Computed values

Within r2SCAN, Si2CO6 in C2 (pressurized to 10 GPa) is found to have a calculated band gap of 7.41 eV.